Q: What does r2SCAN give for RbMgMnCl6 (space group #5)?
A: The formation energy is -1.84 eV/atom.

Task: estimate the optB88-vdW result for In2Ga4TeS3Se2 (space group #8) (remark: doubtful: it includes the strain energy of another functional's geometry).
Answer: formation energy -0.59 eV/atom

Q: What does rVV10 give for Ta2CSeS (space group #10)?
A: The formation energy is -0.87 eV/atom.

Q: What does PBEsol give for HfWO4 (space group #109)?
A: The formation energy is -2.61 eV/atom.

Q: What does r2SCAN+SOC give for Mg5In2Sn2 (space group #12) (remark: doubtful: it includes the strain energy of another functional's geometry)?
A: The formation energy is -0.09 eV/atom.

Q: What does HSE06 give for HfCoSi3 (space group #65) (remark: doubtful: it includes the strain energy of another functional's geometry)?
A: The formation energy is -0.54 eV/atom.

Q: What does r2SCAN give for SrAu2Cu (space group #166)?
A: The formation energy is -0.50 eV/atom.

Task: estimate the PET-OMat-S (machine-learned potential) result for CrNi3Mo4B4 (space group #39).
Answer: formation energy -0.22 eV/atom

Q: What does r2SCAN give for Hf2Zr4CoIn2 (space group Amm2)?
A: The formation energy is -0.27 eV/atom.

Task: estimate the HSE06 result for Y2Pd6B (space group #166) (remark: doubtful: it includes the strain energy of another functional's geometry).
Answer: formation energy -1.01 eV/atom

Q: What does r2SCAN give for Sr2Ca2SO3 (space group #44)?
A: The formation energy is -2.76 eV/atom.

Q: What does PET-OMAD-S (machine-learned potential) give for 1T-niobium ditelluride (remark: doubtful: it includes the strain energy of another functional's geometry)?
A: The formation energy is -0.43 eV/atom.

Task: estimate the MACE-MPA-0 (machine-learned potential) result for Al6PAs5 (space group #5).
Answer: formation energy -0.51 eV/atom

Task: estimate the AM05 result for Cd3SnSe4 (space group #121) (remark: doubtful: it includes the strain energy of another functional's geometry).
Answer: formation energy -0.47 eV/atom

Q: What does vdW-DF2 give for AuSnSbTe3 (space group P21/m) (remark: doubtful: it includes the strain energy of another functional's geometry)?
A: The formation energy is 0.16 eV/atom.

Task: estimate the HSE06 result for V3CrRh20 (space group Fmm2).
Answer: formation energy -0.18 eV/atom

Task: estimate the PBEsol result for Cs5Hg19 (space group #87).
Answer: formation energy -0.23 eV/atom

Q: What does PBEsol give for V3Rh2 (space group #139)?
A: The formation energy is -0.26 eV/atom.

Q: What does rev-vdW-DF2 give for Al3InBr12 (space group C2)?
A: The formation energy is -1.30 eV/atom.

Task: estimate the r2SCAN result for Pt3Ir2Co (space group Cmmm).
Answer: formation energy 0.05 eV/atom

Q: What does r2SCAN+D3(BJ)+SOC give for Hf2MoPd (space group #225)?
A: The formation energy is -0.42 eV/atom.

Q: What does rMS-RPBEl give for SnGeSi5C3 (space group Cm) (remark: doubtful: it includes the strain energy of another functional's geometry)?
A: The formation energy is 0.28 eV/atom.

Task: estimate the optB88-vdW result for Cu3SnSb (space group #11) (remark: doubtful: it includes the strain energy of another functional's geometry).
Answer: formation energy 0.22 eV/atom

Task: estimate the HSE06 result for VZn3Pt5 (space group #44) (remark: doubtful: the cells may be in different spin or electronic states, so their differences needn't come from the stated change).
Answer: formation energy -0.51 eV/atom

Task: estimate the rVV10 result for NbWS2Se2 (space group #12).
Answer: formation energy -0.82 eV/atom

Task: estimate the PET-MAD-S 1.6 (machine-learned potential) result for FrLi2P (space group #59).
Answer: formation energy -0.63 eV/atom

Task: estimate the LDA result for Ta5W4Pt (space group #123) (remark: doubtful: it includes the strain energy of another functional's geometry).
Answer: formation energy -0.17 eV/atom

Task: estimate the revTPSS result for Cs2SrGe2Se4 (space group #12) (remark: doubtful: it includes the strain energy of another functional's geometry).
Answer: formation energy -1.07 eV/atom

Q: What does HSE06 give for Ti6TaIn5 (space group Cmmm) (remark: doubtful: it includes the strain energy of another functional's geometry)?
A: The formation energy is -0.15 eV/atom.

Q: What does LDA give for SrFeO2Cl (space group #12) (remark: not the ground state; doubtful: it includes the strain energy of another functional's geometry)?
A: The formation energy is -2.27 eV/atom.

Q: What does AM05 give for In2W3O12 (indium tungstate) (space group #60)?
A: The formation energy is -1.96 eV/atom.

Task: estimate the LDA result for NbPd (space group C2/m) (remark: doubtful: it includes the strain energy of another functional's geometry).
Answer: formation energy -0.23 eV/atom